First-principles data

HSE06 hybrid DFT predicts that a neutral vacant Cu site (Va<sub>Cu</sub>) in GaCu<sub>2</sub>PdSc<sub>4</sub> (#166) (simulation box of 32 atoms) has a DOS near E<sub>F</sub> (about ±0.4 eV) of 0.540 states/eV per atom. r2SCAN-L predicts that a thin (101)-oriented layer of AgTi (thickness: approx. 14 Å) has a calculated E<sub>g</sub> of 0.00 eV. SOGGA gives the (001) surface of TiNi4P2 (P42/mnm) (5.3 Å film) a DOS near E<sub>F</sub> (about ±0.2 eV) of 1.041 states/eV per atom. WC gives MoSi2-type Au2Al (I4/mmm) a DOS near E<sub>F</sub> (about ±0.2 eV) of 0.239 states/eV per atom and an average v<sub>F</sub> of 11.56 10⁵ m/s. TASK predicts that the (100) surface of Al<sub>3</sub>PAs<sub>2</sub> (#119) (film thickness 6.0 Å) has an E<sub>vac</sub> − E<sub>VBM</sub> of 5.70 eV. DFT (PBEsol) gives W<sub>4</sub>TiSi<sub>10</sub> (#139) a DOS near E<sub>F</sub> (about ±0.4 eV) of 0.204 states/eV per atom. HSE12s predicts that the (010) surface of yttrium monocarbide (YC) (#12) (film thickness 8.7 Å) has a workfunction of 3.21 eV. SG4 gives the (100) surface of ZnMgSrGe<sub>2</sub> (#119) (film thickness 8.8 Å) (remark: doubtful: it includes the strain energy of another functional's geometry) a γ<sub>surf</sub> of 0.92 J/m^2. DFT-LDA gives a neutral vacant Se site (Va<sub>Se</sub>) (site 2 of 2) in Zn<sub>5</sub>Cd<sub>5</sub>S<sub>8</sub>Se<sub>2</sub> (#8) (simulation box of 40 atoms) a calculated widest DOS gap near the Fermi level E<sub>F</sub> of 1.236 eV and a calculated E<sub>LUMO</sub> − E<sub>HOMO</sub> of 1.236 eV. HSE06 hybrid DFT gives the (10-10) surface of Cd<sub>6</sub>Se<sub>5</sub>Te (#157) (film thickness 19.6 Å) a calculated E<sub>g</sub>^dir of 1.886 eV. HSE06 hybrid DFT predicts that Ge replacing As (Ge<sub>As</sub>) (site 2 of 5) in Ga<sub>2</sub>In<sub>2</sub>BAs<sub>5</sub> (#8) (1 out of 15) has a calculated widest DOS gap near the Fermi level E<sub>F</sub> of 0.640 eV and a calculated E<sub>LUMO</sub> − E<sub>HOMO</sub> of 0.000 eV. r2SCAN+rVV10 gives a neutral interstitial Li atom (Li<sub>i</sub>) in Cu<sub>2</sub>MgO<sub>4</sub> (#74) (simulation box of 28 atoms) a DOS near E<sub>F</sub> (about ±0.4 eV) of 0.234 states/eV per atom, a spin polarisation in the vicinity of the Fermi level of -54.20 %, a net μ<sub>spin</sub> per cell of 4.993 Bohr magnetons and a maximum local spin moment of 0.976 Bohr magnetons. r2SCAN+rVV10 gives Pt replacing Ir (Pt<sub>Ir</sub>) in ZnNiIrTa (#119) (1 out of 8) a DOS near E<sub>F</sub> (about ±0.4 eV) of 0.569 states/eV per atom. DFT (PBEsol) gives a neutral vacant P site (Va<sub>P</sub>) in Ba<sub>4</sub>PBiO (#107) (simulation box of 35 atoms) (remark: doubtful) a net μ<sub>spin</sub> per cell of 0.235 Bohr magnetons and a maximum local spin moment of 0.007 Bohr magnetons. DFT (PBEsol) predicts that the (110) surface of Ni<sub>2</sub>HfTe<sub>3</sub> (#12) (film thickness 11.2 Å) has a DOS near E<sub>F</sub> (about ±0.2 eV) of 0.632 states/eV per atom. DFT (PBEsol) gives a neutral Au-on-Ga antisite in SrMg2AuGa (I4mm) (25-atom cell, from the pure elements) an E<sub>f</sub> of -0.71 eV. r2SCAN meta-GGA gives lithium tetraselenophosphate (Li<sub>3</sub>PSe<sub>4</sub>) (#31) an E<sub>form</sub> of -0.90 eV per atom. vdW-DF3-opt1 predicts that the (10-10) surface of Ni<sub>2</sub>RhTe<sub>6</sub> (#162) (film thickness 17.5 Å) has a workfunction of 5.11 eV. r2SCAN meta-GGA gives the (10-11) surface of Ag<sub>2</sub>CaLi<sub>2</sub>P<sub>2</sub> (#166) (film thickness 7.3 Å) a mean distance to the closest neighbouring atom of 2.547 Å, a slab thickness between the outermost nuclei of 6.424 Å and a shortest interatomic distance of 2.415 Å. DFT-LDA predicts that MoV<sub>2</sub>S<sub>6</sub> (#12) has a DOS near E<sub>F</sub> (about ±0.2 eV) of 0.418 states/eV per atom. r2SCAN meta-GGA predicts that the (110) surface of Nb<sub>2</sub>Mg<sub>2</sub>O<sub>7</sub> (#12) (film thickness 10.4 Å) has a γ<sub>surf</sub> of 0.70 J/m^2. PET-OMat-S (machine-learned potential) gives Sr2Pd3ZnSi4 (P-4m2) an elastic modulus C<sub>44</sub> of 44.34 GPa and a Poisson's ratio ν<sub>H</sub> in the Hill approximation of 0.319. r2SCAN meta-GGA gives Co<sub>2</sub>YSi<sub>2</sub> (#139) a DOS near E<sub>F</sub> (about ±0.4 eV) of 0.516 states/eV per atom. DFT (PBEsol) gives the (010) surface of AgLaSrSTe<sub>2</sub> (#63) (film thickness 7.2 Å) an E<sub>vac</sub> − E<sub>VBM</sub> of 4.04 eV.